Calculated properties

We ran r2SCAN on r2SCAN+rVV10 geometries on a C atom (bonded to 3 H and N; one of 8 alike) of intact adsorbed Sn(NMe2)4 on clean Ge(100)-p(2×2) with buckled dimers (surface coverage 0.78 nm⁻²) (remark: at best metastable, as a reacted form is lower) and found that its Bader atomic charge q(C) in the electronic ground state is 0.31 e and its difference between the highest and lowest initial-state C 1s shifts of like atoms is 0.64 eV.
We ran r²SCAN on Be on Si's site next to interstitial H in 4H-SiC (P63mc) (4H polytype, charge -1, on the Si site with 4 C at 1.89 to 1.90 Å, atom: C with 1 H at 1.08 Å and 3 Si at 1.86 Å, 1.1 Å from the defect) and found that its ground-state q_Bader(C) is -2.00 e and its shift in the QTAIM atomic charge of C from its value in the defect-free crystal is 0.73 e.
We ran r2SCAN on r2SCAN+rVV10 geometries on a C atom (in C9H24N3Zr; bonded to 2 H, N and C; one of 3 alike) of the adsorbed product of the step O-H* + Zr(NEtMe)4 → O-Zr(NEtMe)3* + HNEtMe on hydroxylated α-Al2O3 (0001) facet with bridge-bonded OH at a surface concentration of 15.3/nm² (surface coverage 0.73 nm⁻²) (remark: the product may have lower forms) and found that its Bader atomic charge q(C) in the electronic ground state is 0.41 e, its final-state Bader charge of C, including the core-hole charge is -0.72 e, its increase in the adsorbate's Bader electron population with the core hole (an overestimate of the charge transfer) is 0.11 and its difference between the highest and lowest initial-state C 1s shifts of like atoms is 0.11 eV.
We ran r2SCAN on r2SCAN+rVV10 geometries on a C atom (in C6H16HfN2O; bonded to 3 H and N; one of 2 alike) of the adsorbed product of the step O-Hf(NEtMe)3* + O → O-HfO(NEtMe)2* + NEtMe (earlier: Hf(NEtMe)4 binds at O-H and loses NEtMe as HNEtMe) on SiO2(101) (α-cristobalite, single SiOH: 4.9 nm⁻²) (surface coverage 0.61 nm⁻²) (remark: the product may have lower forms) and found that its Bader atomic charge q(C) in the electronic ground state is 0.41 e, its final-state Bader charge of C, including the core-hole charge is -0.76 e, its increase in the adsorbate's Bader electron population with the core hole (an overestimate of the charge transfer) is 0.09 and its difference between the highest and lowest initial-state C 1s shifts of like atoms is 0.27 eV.
When a C atom (in C2H5Zn; bonded to 3 H and C) of reacted ZnEt2 (split into C2H5Zn (on Ru) and C2H5 (on Ru)) on 0.25 ML O(hcp)/Ru(0001)-(2×2) (surface coverage 0.57 nm⁻²) is calculated with r2SCAN on r2SCAN+rVV10 geometries (remark: other products may be lower), the Bader atomic charge q(C) in the electronic ground state is 0.01 e, the final-state Bader charge of C, including the core-hole charge is -1.08 e and the increase in the adsorbate's Bader electron population with the core hole (an overestimate of the charge transfer) is 0.42.
When a C atom (in C2H6Al; bonded to 3 H and Al; one of 2 alike) of the adsorbed product of the step AlHMe2 → AlMe2* + H* on bare Al(111) (coverage 0.91 per nm²) is calculated with r2SCAN on r2SCAN+rVV10 geometries (remark: the product may have lower forms), the Bader atomic charge q(C) in the electronic ground state is -0.72 e, the final-state Bader charge of C, including the core-hole charge is -1.36 e, the increase in the adsorbate's Bader electron population with the core hole (an overestimate of the charge transfer) is 0.80 and the difference between the highest and lowest initial-state C 1s shifts of like atoms is 0.05 eV.
When a C atom (bonded to O and W, and to N of the surface; one of 3 alike) of intact adsorbed W(CO)6 on bare (0001) β-Si3N4 (surface coverage 0.67 nm⁻²) is calculated with r2SCAN on r2SCAN+rVV10 geometries (remark: the surface is metastable, as it has a lower form), the Bader atomic charge q(C) in the electronic ground state is 0.75 e.
We ran r2SCAN on r2SCAN+rVV10 geometries on a C atom (bonded to O and Co, and to Ta of the surface; one of 4 alike) of intact adsorbed dicobalt hexacarbonyl tert-butylacetylene on clean, distorted cubic TaN(100) surface (surface coverage 0.65 nm⁻²) (remark: the thin slab distorts; the surface is metastable, as it has a lower form; a lower magnetic state wasn't used; partly dissociated, with a bond stretched by over 18%) and found that its Bader atomic charge q(C) in the electronic ground state is 0.39 e, its final-state Bader charge of C, including the core-hole charge is -0.26 e and its increase in the adsorbate's Bader electron population with the core hole (an overestimate of the charge transfer) is 0.95.
When a C atom (bonded to 3 H and Si; one of 2 alike) of intact adsorbed SiMe2Cl2 on pristine rhodium (111) substrate (surface coverage 1.01 nm⁻²) is calculated with r2SCAN on r2SCAN+rVV10 geometries (remark: at best metastable, as a reacted form is lower; the hole is probably overscreened in this small cell), the final-state Bader charge of C, including the core-hole charge is -1.48 e and the increase in the adsorbate's Bader electron population with the core hole (an overestimate of the charge transfer) is 0.38.
When a C atom (in C4H12NSi; bonded to 3 H and Si, and to Ta of the surface) of reacted SiMe2(NMe2)2 (split into C4H12NSi (on Ta), C2H5N (on Ta) and H (on Ta)) on bare Ta(110) (coverage 0.81 per nm²) is calculated with r2SCAN on r2SCAN+rVV10 geometries (remark: other products may be lower), the Bader atomic charge q(C) in the electronic ground state is -0.71 e, the final-state Bader charge of C, including the core-hole charge is -1.41 e and the increase in the adsorbate's Bader electron population with the core hole (an overestimate of the charge transfer) is 0.63.
We ran r2SCAN on r2SCAN+rVV10 geometries on a C atom (in CH3In; bonded to 3 H and In) of reacted InMe3 (split into CH3In (on Ge and Si), CH3 (on Ge) and CH3 (on Si)) on clean, dimerized Si0.5Ge0.5(100) with p(2x2) dimer buckling (surface coverage 0.82 nm⁻²) (remark: one random arrangement of the alloy; other products may be lower) and found that its Bader atomic charge q(C) in the electronic ground state is -0.37 e, its final-state Bader charge of C, including the core-hole charge is -1.23 e and its increase in the adsorbate's Bader electron population with the core hole (an overestimate of the charge transfer) is 0.48.
We ran r2SCAN on r2SCAN+rVV10 geometries on a C atom (in C5O5W; bonded to O and W, and to Cu of the surface; one of 4 alike) of reacted W(CO)6 (split into C5O5W (on Cu) and CO (on Cu)) on bare Cu(100) (coverage 0.99 per nm²) (remark: other products may be lower) and found that its Bader atomic charge q(C) in the electronic ground state is 0.76 e, its final-state Bader charge of C, including the core-hole charge is 0.10 e and its increase in the adsorbate's Bader electron population with the core hole (an overestimate of the charge transfer) is 0.92.
When a C atom (bonded to O and 2 C) of intact adsorbed acetylacetone (enol) on bare Pt(111) (coverage 0.94 per nm²) is calculated with r2SCAN on r2SCAN+rVV10 geometries, the Bader atomic charge q(C) in the electronic ground state is 0.60 e, the final-state Bader charge of C, including the core-hole charge is -0.48 e and the increase in the adsorbate's Bader electron population with the core hole (an overestimate of the charge transfer) is 0.93.
We ran r2SCAN on r2SCAN+rVV10 geometries on a C atom (in C4H10Al; bonded to 2 H, C and Al; one of 2 alike) of reacted AlEt3 (split into C4H10Al (on Cu and O) and C2H5O (with O from the slab, with no bond to the surface)) on bare Cu2O(111) surface (surface coverage 0.81 nm⁻²) (remark: another termination may be more stable; the surface is metastable, as it has a lower form; other products may be lower) and found that its Bader atomic charge q(C) in the electronic ground state is -0.58 e, its final-state Bader charge of C, including the core-hole charge is -1.28 e, its increase in the adsorbate's Bader electron population with the core hole (an overestimate of the charge transfer) is 0.18 and its difference between the highest and lowest initial-state C 1s shifts of like atoms is 0.09 eV.
We ran r2SCAN on r2SCAN+rVV10 geometries on a C atom (in C4H13N2Si; bonded to 3 H and N; one of 4 alike) of reacted SiH(NMe2)3 (split into C4H13N2Si (on Hf and O) and C2H6N (on Hf)) on pristine (001) facet of m-HfO2 (surface coverage 0.95 nm⁻²) (remark: the surface is metastable, as it has a lower form; other products may be lower) and found that its Bader atomic charge q(C) in the electronic ground state is 0.48 e, its final-state Bader charge of C, including the core-hole charge is -0.75 e, its increase in the adsorbate's Bader electron population with the core hole (an overestimate of the charge transfer) is 0.14 and its difference between the highest and lowest initial-state C 1s shifts of like atoms is 0.46 eV.
We ran r2SCAN on r2SCAN+rVV10 geometries on a C atom (bonded to H, O and C, and to 2 W of the surface) of intact adsorbed benzaldehyde on bare W(110) (coverage 0.88 per nm²) and found that its Bader atomic charge q(C) in the electronic ground state is 0.26 e, its final-state Bader charge of C, including the core-hole charge is -0.67 e and its increase in the adsorbate's Bader electron population with the core hole (an overestimate of the charge transfer) is 0.80.
We ran r2SCAN on r2SCAN+rVV10 geometries on a C atom (bonded to 3 H, and to Al of the surface) of intact adsorbed InMe3 on AlN(0001) with 75% F coverage relative to the top-layer Al sites (surface coverage 1.00 nm⁻²) (remark: the slab has an unscreened polarization field; partly dissociated, with a bond stretched by over 18%; at best metastable, as a reacted form is lower; a bond of the surface opens) and found that its Bader atomic charge q(C) in the electronic ground state is -0.79 e, its final-state Bader charge of C, including the core-hole charge is -1.42 e and its increase in the adsorbate's Bader electron population with the core hole (an overestimate of the charge transfer) is 0.20.
We ran r2SCAN on r2SCAN+rVV10 geometries on a C atom (bonded to H and 2 C, and to Si of the surface) of intact adsorbed pyridine on bare Si(111), with adatoms and rest atoms (2×2) (coverage 0.65 per nm²) (remark: the real surface's full reconstruction is left out) and found that its Bader atomic charge q(C) in the electronic ground state is -0.41 e, its final-state Bader charge of C, including the core-hole charge is -1.31 e and its increase in the adsorbate's Bader electron population with the core hole (an overestimate of the charge transfer) is 0.48.
We ran r2SCAN on r2SCAN+rVV10 geometries on a C atom (bonded to H and 2 O) of intact adsorbed HCOOH on fluorine-passivated anatase TiO2(101), 5.2 terminal + 5.2 bridging F per nm² (surface coverage 0.86 nm⁻²) (remark: less sure, as electrons probably drifted into a level that the hole pulls down) and found that its final-state Bader charge of C, including the core-hole charge is 0.55 e and its increase in the adsorbate's Bader electron population with the core hole (an overestimate of the charge transfer) is 0.24.